Q: What does r²SCAN give for the (11-20) face of rhombohedral BaIrNiCu in R3m (film 8.4 angstroms in thickness) (remark: doubtful: it includes the strain energy of another functional's geometry)?
A: The surface energy is 1.4 J/m².